crystal	case	method	remark	result
In/NiSi(010) (single adatom, clean surface, Pnma setting with b shortest)	-	RPBE	the same calculation in r2SCAN+rVV10 missed its lab check on metal adatoms; probably depends on the cell's size; the thin slab distorts; the surface is metastable, as it has a lower form	energy change on adsorbing an isolated atom on the surface (negative if bound) -2.624 eV
bulkward diffusion of C at δ-Ni₂Si(100) (Ni termination)	axes b < a < c, 1.9 C atoms/nm², from its most stable site up to 2.15 Å deep to that 2.15 to 4.3 Å deep	RPBE on rescaled rev-vdW-DF2 geometries	not checked against measurements; the saddle leads to a state with a displaced host atom	overall activation barrier Ea (not ZPE-corrected) 1.31 eV